amorphous SiO2 surface with an OH density of 4.1 nm⁻², reaction [C4H10O3P]* + Mo(CO)6 → [C4H10O3P]Mo(CO)5* + CO at a full inhibitor layer of butylphosphonic acid (bound by BuPO3H2 + OH* → PC4H10O3* + H2O; 3.4 per nm²), supercell area of 1.45 nm²; HSE06-D3(BJ)//r2SCAN+rVV10 (remark: not checked against measurements; an unconfirmed saddle; one patch of a glass that a learned potential made; the slab has a lower form); transition-state level, with the zero of energy at the separated reactants: 0.70 eV; activation energy from the adsorbed state: 1.52 eV